Calculated properties

At the r²SCAN level, CsAgCl$_{2}$ (I4/mcm) shows an energy of formation of -1.44 eV per atom.

At the r2SCAN+U level, KLiNi$_{2}$O$_{4}$ (C2/m) shows an energy of formation of -1.34 eV per atom.

At the r2SCAN+U level, SrCdMn$_{2}$O$_{6}$ (Pmn2$_{1}$) shows an energy of formation of -2.04 eV per atom.

At the r²SCAN level, Ba3Pb2Ta2O12 (P4/mmm) shows an energy of formation of -2.48 eV per atom.

At the GGA-PBE level, Nd$_{3}$HgN (Pm$\bar{3}$m) shows an energy of formation of -0.75 eV per atom.

According to rev-vdW-DF2, PI$_{4}$Br (P$\bar{4}$3m) has an energy of formation of -0.09 eV per atom.

According to r2SCAN+D4, NbO$_{2}$ (P2$_{1}$/c) has an energy of formation of -2.84 eV per atom. As measured, NbO2 (I41/a) has a formation enthalpy of -796.2 kJ/mol (298 K).

According to r²SCAN, Ba₂FeSnO₆ (I4/mmm, no. 139) has an energy of formation of -2.30 eV per atom.

At the GGA-PBE level, SbAsO$_{4}$ (P2$_{1}$/m) shows an energy of formation of -1.25 eV per atom.

At the optB88-vdW level, Tl$_{2}$Hg$_{3}$S$_{4}$ (C2) shows an energy of formation of -0.17 eV per atom.

According to r2SCAN+rVV10, Rb$_{2}$SrBr$_{2}$Cl$_{2}$ (I2$_{1}$2$_{1}$2$_{1}$) (treated as non-magnetic) has an energy of formation of -2.35 eV per atom.

At the r²SCAN level, Na$_{2}$LiSn (Fm$\bar{3}$m) shows an energy of formation of -0.16 eV per atom.

According to r²SCAN, NaBa$_{2}$ScO$_{4}$ (P4/mmm) has an energy of formation of -2.79 eV per atom.

At the r²SCAN level, ThPd2Sn (Fm-3m) (no spin) shows an energy of formation of -0.79 eV per atom.

According to r²SCAN, BaCrO3 (I4/mcm) has an energy of formation of -2.58 eV per atom.

At the GGA-PBE level, Nd$_{3}$Cu$_{3}$Bi$_{4}$ (I$\bar{4}$3d) shows an energy of formation of -0.59 eV per atom.

According to r²SCAN, Nb$_{2}$Se (C2/m) has an energy of formation of -0.62 eV per atom.

At the rev-vdW-DF2 level, RbI (F$\bar{4}$3m) shows an energy of formation of -1.36 eV per atom. In the lab, RbI (cubic, Fm-3m) shows a formation enthalpy of -334 kJ/mol, or -1.73 eV/atom (298 K).

According to r²SCAN, FePd$_{2}$Te$_{2}$ (Ibam) has an energy of formation of -0.23 eV per atom.

At the r²SCAN level, Co$_{4}$NiPd (Amm2) shows an energy of formation of 0.04 eV per atom.

According to r²SCAN, AgAl5S8 (C2/m) has an energy of formation of -1.00 eV per atom.

At the r2SCAN+rVV10 level, Os$_{2}$Pt$_{2}$H (P$\bar{3}$m1) shows an energy of formation of 0.07 eV per atom.

According to r²SCAN, TbBO3 (R-3c) has an energy of formation of -3.35 eV per atom.

At the r²SCAN level, Mn4Fe11Ga5 (I4/m) shows an energy of formation of -0.05 eV per atom.

According to r2SCAN+U, CuFeVO$_{5}$ (C2/c) has an energy of formation of -1.74 eV per atom.

At the r²SCAN level, YTiTaO$_{6}$ (Pc) shows an energy of formation of -3.48 eV per atom.

According to GGA-PBE, Pd$_{5}$Sn$_{3}$ (C2/c) has an energy of formation of -0.53 eV per atom.

At the r²SCAN level, KNa$_{2}$BrF$_{2}$ (P4/mmm) shows an energy of formation of -2.59 eV per atom.

At the r2SCAN+rVV10 level, VClF3 (Aea2) shows an energy of formation of -2.70 eV per atom.

At the r2SCAN+D4 level, PCl$_{17}$ (R3) shows an energy of formation of -0.40 eV per atom.

According to r2SCANh, BaZnAs$_{2}$ (Imm2) has an energy of formation of -0.90 eV per atom.

At the PBE+U level, Hg$_{2}$Fe$_{3}$O$_{2}$F$_{7}$ (C2/m) shows an energy of formation of -2.06 eV per atom.